First-principles data

## PdO2F in C222_1, #20, -3% (010) biaxial strain
PET-OMAD-S (machine-learned potential) results
total energy per atom referenced to zero strain: 9.943 meV per atom
average in-plane normal stress (+ tensile, − compressive): -4.968 GPa

## LiCuIn2Se2S2 in C2, #5
PBEsol+D3 results
volume: 23 Å³/atom

## Cs2Hg2Br2I3Cl in Pm, #6, +0.8% uniaxial strain parallel to [001]
SevenNet-0 (machine-learned potential) results
remark: doubtful: it relaxed to a cell whose proportions differ from the given one's by over 8%
volume: 50 Å³/atom

## Mo3Co3Cu in R3m, #160
N12 results
magnetic moment: 0.3 μB/atom